Computed values

- trigonal Rb₂LiRhBr₆ in P3̄m1, no. 164: PBEsol (remark: doubtful) hole mass (harmonic mean over directions) 2.355 m_e
- monoclinic Au₃Al₂GaSe₆ in Cm, no. 8: revPBE formation energy -0.30 eV per atom